Simulation summary

Compound  System  Theory  Remark  Result
Ru(CH₃)(CO)₂(a) → Ru(CO)₂(a) + CH₃(a) on the ruthenium (0001) surface  -  optB88-vdW//rev-vdW-DF2  the same calculation in rev-vdW-DF2 missed its lab check; no saddle, as the path falls straight to the products  energy barrier of the proposed pathway from the adsorbed reactant 0.55 eV
amorphous SiO₂ bearing 4.1 OH groups per square nanometer  N atom (in C9H24HfN3; bonded to 2 C and Hf; one of 2 alike) of the adsorbed product of the step O-H* + Hf(NEtMe)4 → O-Hf(NEtMe)3* + HNEtMe, surface concentration Γ = 0.69 nm⁻²  PBEsol ΔSCF on r2SCAN+rVV10 geometries  not checked against measurements; one small patch, and a learned potential made the glass; the surface is metastable, as it has a lower form; the product may have lower forms  nitrogen 1s core-level shift (CLS) from the N site with 2 C and one Hf as nearest neighbours in an isolated Hf(NEtMe)4 molecule 0.50 eV
low-density amorphous structure of InGaZnO₄ at 4.75 grams per cubic centimetre  O atom (bonded to 2 Ga and 1 Zn at 1.81 to 1.93 Å), non-defective cell, melt-quench realization 4  r2SCAN with semicore states  such values missed their lab check; a learned potential made the glass  C_Q(¹⁷O) 4.35 MHz
pristine p(2×2)-reconstructed Si(100) with buckled dimers  N atom (bonded to O and Co, and to Si of the surface) of intact adsorbed Co(CO)3(NO), surface concentration Γ = 0.85 nm⁻²  PBEsol ΔSCF on r2SCAN+rVV10 geometries  not checked against measurements; less sure, as electrons probably drifted into a level that the hole pulls down  binding-energy shift ΔEb of the N 1s photoemission peak, taking N attached to both O and Co in gas-phase Co(CO)₃(NO) as zero -5.43 eV
bare amorphous HfO2  recoil ejection of O from the surface, outermost O atom with 2 O-Hf bonds to the surface, recoil along the outward surface normal, 1.19 nm² cell, 0 K  r2SCAN molecular dynamics  not checked against measurements; a learned potential made the glass; from the kinematics of one elastic head-on hit from behind, so not a sputtering threshold  lowest helium-ion bombardment energy capable of producing the threshold recoil 15.9 eV; lowest neon-ion bombardment energy capable of producing the threshold recoil 10.3 eV; lowest argon-ion bombardment energy capable of producing the threshold recoil 12.5 eV; lowest krypton-ion bombardment energy capable of producing the threshold recoil 18.9 eV; lowest xenon-ion bombardment energy capable of producing the threshold recoil 26.3 eV; minimum incident electron energy to transfer the threshold recoil energy 69.5 keV
elementary step *AlF + *H → *Al + *HF over Rh(211)  -  harmonic transition-state theory on r2SCAN+rVV10//rev-vdW-DF2  the same calculation in rev-vdW-DF2 missed its lab check on barriers; the slab's lower magnetic state isn't used  log10 of the forward rate constant in s⁻¹ at 200 °C, per site at unit coverages -9.5; log10 of the forward rate constant in s⁻¹ at 300 °C, per site at unit coverages -5.5; log10 of the forward rate constant in s⁻¹ at 400 °C, per site at unit coverages -2.7; common logarithm of the rate constant of the back reaction in s⁻¹ per site, at 300 °C and unit coverages 12.2
dangling bond of Si3≡C• type near the SiO₂ interface with both polar faces of 4H-SiC (model 4)  0.8 Å into the 4H-SiC from interface 2, the C face, (000-1), of 4H-SiC against SiO2, total charge 0, reaction: C• + H2 → C-H + H  HISS  one path at one site in one model; the same calculation in HSE06 missed its lab check  initial-state energy relative to the isolated neutral dangling bond and gas-phase H₂ 0.21 eV; saddle-point energy relative to the neutral dangling bond and H₂ at infinite separation 0.71 eV; final-state energy, EFS, with the bare neutral dangling bond and H₂ in the gas phase as the energy zero 0.23 eV; E(separated products) − E(separated reactants) 0.07 eV
gas-phase dissociative ionization e⁻ + InMe2(SiH3) → InMe(SiH3) + CH3⁺ + 2 e⁻  -  B2GP-PLYP-D3(BJ)//ωB97X-D3(BJ)  not checked against measurements  thermochemical onset at 0 K 12.36 eV
Si₂H₆(ads) → 2 SiH₃(ads) on Mo(110) with 5.3 preadsorbed Cl atoms per nm²  1.12 nm² surface supercell  rev-vdW-DF2  this method missed its lab check on clean surfaces' barriers; the layer rearranges into a higher form than its reference, and a lower one may exist  ETS − E(separately adsorbed products) 1.08 eV; ETS relative to the gas-phase reactant -2.21 eV